| crystal | symmetry | theory | result | experiment |
|---|---|---|---|---|
| tetragonal BeAg2GeS4 | I-4 | r²SCAN | density ρ 4.46 g/cc; signed distance to the hull of all other phases (positive above) -6 meV atom⁻¹; E_coh 3.67 eV/atom | - |
| monoclinic HgAg2SiSeS3 | Cm | r2SCAN+rVV10 | density ρ 5.68 g/cc; signed distance to the hull of all other phases (positive above) 35 meV atom⁻¹; E_coh 3.35 eV/atom | - |
| tetragonal Pd3MnTi4 | P4/mmm | r²SCAN | density ρ 7.86 g/cc; signed distance to the hull of all other phases (positive above) 13 meV atom⁻¹; E_coh 4.75 eV/atom; N(E_F) 0.73 per eV per atom | - |
| defect chalcopyrite Ga2CdSe4 | - | r2SCAN+rVV10 | density ρ 5.28 g/cc; signed distance to the hull of all other phases (positive above) -18 meV atom⁻¹; E_coh 3.33 eV/atom | density 5.32 g/cm³ (defect chalcopyrite) |